| compound | case | theory | remark | result |
|---|---|---|---|---|
| H2O adsorbed on bare Co(0001) | coverage 1.19 per nm², intact | r²SCAN+rVV10 | - | shortest O(adsorbate)-Co(surface) bond length 2.17 angstrom; largest change in oxygen-hydrogen bond length on adsorption 0.007 angstrom |
| the Σ31 (7-32)[11-2] symmetric tilt grain boundary in CsCl-type RuAl | - | LAK + Landauer transport | the same calculation in r2SCAN missed its lab check on pure metals' clean boundaries | specific resistance 0.863 fΩ m²; mean electron reflection probability 53.6 %; G/A (Landauer) 0.6209 ×10¹⁵ S/m² |